Computed values

Cr2NiSrO8 (#148)
functional: r2SCAN+U
electron eff. mass (ab plane): 8.6 m₀
electron effective mass along c: 5.9 m₀

GdAgW2O8 (C2/m)
functional: DFT-r2SCAN
electron effective mass at 6° from the normal to the bc plane: 1.1 m₀
b-axis electron effective mass: 3.2 m₀
effective electron mass at 6° to the c direction: 4.5 m₀

MgNa2S2 (#72)
functional: DFT-r2SCAN
electron effective mass along c: 0.29 m₀
me* along a: 0.30 m₀
b-axis electron effective mass: 0.34 m₀

Ni2In-type dirubidium sulfide (#194)
functional: r2SCAN+rVV10
electron eff. mass (ab plane): 0.30 m₀
electron effective mass along c: 0.33 m₀

Eu3P3N7 (#13)
functional: DFT-r2SCAN
electron effective mass at 3° from [101]: 1.0 m₀
b-axis electron effective mass: 1.5 m₀
electron effective mass at 5° from [10−1]: 1.8 m₀

Ag2GeS3 (#36)
functional: DFT-r2SCAN
electron effective mass along c: 0.15 m₀
b-axis electron effective mass: 0.23 m₀
me* along a: 0.24 m₀

iron diboride (FeB2) (#62)
functional: DFT-r2SCAN
b-axis electron effective mass: 0.78 m₀
electron effective mass along c: 1.5 m₀
me* along a: 2.2 m₀

BaSrO2 (R-3m)
functional: DFT-r2SCAN
electron eff. mass (ab plane): 0.51 m₀
electron effective mass along c: 0.56 m₀

MgCu2SiTe3S (#8)
functional: r2SCAN+rVV10
electron m* at 17° relative to the a axis: 0.31 m₀
b-axis electron effective mass: 0.41 m₀
electron effective mass along a direction 17° from the reciprocal axis c*: 0.52 m₀

Hg3MgTe4 (#31)
functional: r2SCAN+rVV10
electron effective mass along c: 0.056 m₀
me* along a: 0.057 m₀
b-axis electron effective mass: 0.060 m₀

HgRbF2 (#6)
functional: DFT-r2SCAN
electron effective mass at 19° from the normal to the bc plane: 0.58 m₀
b-axis electron effective mass: 0.92 m₀
effective electron mass at 19° to the c direction: 1.9 m₀

NaPb2AcS4 (I4/mmm)
functional: r2SCAN+rVV10
electron eff. mass (ab plane): 0.14 m₀
electron effective mass along c: 0.85 m₀

Ag5PS4Cl2 (#38)
functional: DFT-r2SCAN
b-axis electron effective mass: 0.21 m₀
electron effective mass along c: 0.30 m₀
me* along a: 0.32 m₀

Sr3MgSb2O9 (P-3m1)
functional: DFT-r2SCAN
electron eff. mass (ab plane): 0.28 m₀
electron effective mass along c: 0.37 m₀

borane-ammonia complex (NH3BH3) (#36)
functional: r2SCAN+rVV10
b-axis electron effective mass: 0.67 m₀
me* along a: 0.69 m₀
electron effective mass along c: 1.0 m₀

NbNa2FrO4 (#121)
functional: DFT-r2SCAN
electron eff. mass (ab plane): 0.54 m₀
electron effective mass along c: 0.62 m₀

Lu5KSe8 (#12)
functional: r2SCAN+rVV10
b-axis electron effective mass: 0.22 m₀
electron effective mass along a direction 29° from the reciprocal axis c*: 0.97 m₀
electron effective mass at 7° from [10−1]: 1.6 m₀

RhZnNaF6 (#163)
functional: DFT-r2SCAN
electron eff. mass (ab plane): 19 m₀

SnZnBaF6 (#143)
functional: DFT-r2SCAN
electron eff. mass (ab plane): 0.73 m₀
electron effective mass along c: 1.2 m₀

SnCuY3S7 (#173)
functional: DFT-r2SCAN
electron eff. mass (ab plane): 1.6 m₀
electron effective mass along c: 0.39 m₀

Cu2BaF8 (#97)
functional: DFT-r2SCAN
electron eff. mass (ab plane): 22 m₀
electron effective mass along c: 7.5 m₀

Ag2SiF7 (#15)
functional: r2SCAN+rVV10
electron effective mass at 15° from the normal to the bc plane: 2.2 m₀
effective electron mass at 15° to the c direction: 3.7 m₀

C9H9CrNO7 (#9)
functional: r2SCAN+rVV10
electron effective mass along c: 1.7 m₀
b-axis electron effective mass: 15 m₀
electron effective mass perpendicular to the bc plane: 22 m₀

MgCu2K3Cl9 (#164)
functional: DFT-r2SCAN
electron eff. mass (ab plane): 0.87 m₀
electron effective mass along c: 1.3 m₀

K4Rb3O2I3 (#71)
functional: r2SCAN+rVV10
b-axis electron effective mass: 0.32 m₀
me* along a: 0.38 m₀
electron effective mass along c: 0.39 m₀

CaSc2VO6 (P1)
functional: r2SCAN+U
effective electron mass at 13° to the c direction: 8.2 m₀
electron effective mass at 13° from the normal to the bc plane: 12 m₀
me* at 19° from the (010) plane normal: 28 m₀

Sn2NpNaCl8 (#2)
functional: r2SCAN+rVV10
electron effective mass at 22° from [110]: 21 m₀

ErOCl (#166)
functional: r2SCAN+rVV10
electron eff. mass (ab plane): 0.85 m₀

C12H18Fe3N4O18 (#2)
functional: r2SCAN+U+rVV10
electron effective mass at 15° from [10−1]: 2.8 m₀
electron effective mass at 14° from [101]: 5.6 m₀
electron effective mass me* (12° off the b-axis): 20 m₀

Be2SrK2Cl8 (#166)
functional: DFT-r2SCAN
electron eff. mass (ab plane): 0.52 m₀
electron effective mass along c: 0.65 m₀

Ba5Ta2O9(O2) (C2/c)
functional: DFT-r2SCAN
electron effective mass at 20° from [101]: 1.2 m₀
electron effective mass at 34° from [10−1]: 1.7 m₀
b-axis electron effective mass: 2.5 m₀

Na3GaBr4 (Cmmm)
functional: r2SCAN+rVV10
me* along a: 0.50 m₀
electron effective mass along c: 0.53 m₀
b-axis electron effective mass: 0.77 m₀